First-principles data

- Ag1 Ca1 Se3 Y1 (space group P2₁/m), at 300 K: r2SCAN+rVV10 grain-interior phonon thermal conductivity parallel to a at 100 nm grain size 0.96 W m⁻¹ K⁻¹, b-axis κ_ph within one 100 nm crystallite 1.5 W m⁻¹ K⁻¹, intragrain lattice thermal conductivity along c for a grain size of 100 nm 0.77 W m⁻¹ K⁻¹
- KPdPS4 (space group P42/mnm), at 300 K: r2SCAN+rVV10 a-axis lattice thermal conductivity 1.5 W m⁻¹ K⁻¹, b-axis lattice thermal conductivity 1.5 W m⁻¹ K⁻¹, c-axis lattice thermal conductivity 0.37 W m⁻¹ K⁻¹